Computed values

r²SCAN+D4 gives monoclinic C14H4Te12 (P21) (remark: doubtful) an electron effective mass of 5.41 electron masses.